amorphous InGaZnO4 of low density (5.24 g/cm³), O atom (of a hydroxyl; neighbours Zn at 2.03 Å (which has 4 O), Zn at 2.05 Å (4 O), In at 2.15 Å (5 O); H at 0.969 Å; 0.97 Å from the defect) at an O vacancy holding two H (charge +2; as one H on metal and a hydroxyl; the missing O was bonded to 2 Ga and 1 Zn; nearest metals Ga at 1.8 Å, Zn at 2.0 Å, Ga at 2.7 Å, Zn at 3.1 Å and Zn at 3.6 Å) | r²SCAN (remark: not checked against measurements; a learned potential made the glass; without the cell's charged background, about 0.2 eV higher per unit of positive charge; with the core hole its sign may differ) | initial-state oxygen 1s core-electron binding energy minus its mean value in the film without defects: 1.28 eV | O 1s BE shift (initial state only, same atom, defective minus pristine): 2.22 eV